Simulation summary

Q: What does r2SCAN with semicore states give for an O atom (bonded to 3 Ga at 1.84 to 1.99 Å) (the higher in coupling of 2 such) in amorphous GaZnO_x (Ga/Zn = 5/1) (defect-free, quenched sample 5) (remark: such values missed their lab check; a learned potential made the glass; the sign means little, as η is near 1)?
A: The ¹⁷O QCC (C_Q) is 4.23 MHz.

Task: estimate the DFT (r2SCAN) result for an O atom (bonded to 4 In; 2.72 Å from the defect) at interstitial H (charge -1; as a hydroxyl; nearest metals Zn at 2.2 Å, In at 2.4 Å, In at 2.6 Å, Zn at 2.7 Å and Zn at 2.8 Å) in In-Ga-Zn oxide (amorphous, 2:1:3 metal atomic ratio) (remark: such values missed their lab check; a learned potential made the glass; it may ionize in a larger cell; metals trap two of the electrons, and in HSE06 such forms are almost never as stable as charge +1).
Answer: ¹⁷O QCC (C_Q) -1.12 MHz and EFG tensor asymmetry 0.60